compound	symmetry	system	theory	result
tetragonal TiEuO3	-	(100) face	learned potential, on a structure that it relaxed and DFT didn't	nitrogen adsorption energy predicted by a machine-learning interatomic potential on a structure optimised by the potential rather than by DFT 2.78 eV
Cr4C3	Pm-3m	(100) surface, slab: large	learned potential, on a structure that it relaxed and DFT didn't	nitrogen adsorption energy predicted by a machine-learning interatomic potential on a structure optimised by the potential rather than by DFT -2.26 eV; oxygen adsorption energy predicted by a machine-learning interatomic potential on a structure optimised by the potential rather than by DFT -1.04 eV; E_ads(N) − E_ads(O) from an MLIP (MLIP-relaxed structure, no DFT relaxation) -1.22 eV
CoNi2Os2Pt4	I4/mmm	(109) surface, slab: large	learned potential, on a structure that it relaxed and DFT didn't	nitrogen adsorption energy predicted by a machine-learning interatomic potential on a structure optimised by the potential rather than by DFT -0.42 eV; oxygen adsorption energy predicted by a machine-learning interatomic potential on a structure optimised by the potential rather than by DFT 0.16 eV; E_ads(N) − E_ads(O) from an MLIP (MLIP-relaxed structure, no DFT relaxation) -0.58 eV